| Compound | Space group | Theory | Mean atomic volume [Å3/atom] |
|---|---|---|---|
| Sc6Bi2SbSe3 | C2/m | r2SCAN+D3(BJ)+SOC | 23 |
| V₉Mo₂ | C2/m | r2SCAN | 14 |
| Ba₄PbAt₄ | C2/m | r2SCAN | 53 |
| IrPtNi2Al4 | C2/m | r2SCAN | 13 |
| Ag₃GeS₄ | Pmn2₁ | r2SCAN | 22 |
| Ti4AlSiN2 | P-6m2 | r2SCAN+D3(BJ) | 12 |
| Na₂ZnSiSe₄ | I4̄ | PBEsol | 25 |
| BaAgGa₃ | I4mm | r2SCAN+D3(BJ)-ATM | 23 |
| Ta₅W₄Al | P4/mmm | EAM (force field) | 17 |
| CuPt-ordered Ga2PAs | R3m | r2SCAN | 21 |
| Sr₂Ga₂Ge | C2/m | PBEsol | 26 |
| full-Heusler TiMn₂Al | - | PBEsol | 13 |